DFT results

Formula, Case, Theory, net Bader charge on N in the ground state [e], Change in N Bader charge relative to the perfect crystal [e]
β-Si₃N₄, "silicon-site iridium (IrSi), charge +1, atom: N with 2 Si at 1.74 to 1.76 Å and 1 Ir at 1.84 Å, 1.8 Å from the defect", r2SCAN, -1.64, 0.67